1. Hg3Zn7Si10As20 in C2: DFT-r2SCAN modulus of rigidity (G) 44 GPa, elastic modulus (E) 110 GPa
2. PbSnNb2S4 in P3m1, #156, element: Sn: r2SCAN+rVV10, calibrated isomer shift δ(¹¹⁹Sn) 2.99 mm/s